With DFT-r2SCAN, we obtain for an In atom (bonded to 5 O; 3.29 Å from the defect) at interstitial H (charge +1; as a hydroxyl; nearest metals Zn at 2.6 Å, Ga at 2.7 Å, In at 2.7 Å, Zn at 2.7 Å and Zn at 2.8 Å) in a-InGaZnO<sub>4</sub> (cooling rate 270 K/ps) (remark: not checked against measurements; a learned potential made the glass; without the cell's charged background, about 0.2 eV higher per unit of positive charge; with the core hole its sign may differ) an initial-state In 1s binding-energy shift (relative to its element's mean in the defect-free film) of -0.05 eV and an initial-state In 1s binding-energy shift (relative to the same atom without the defect) of -0.01 eV.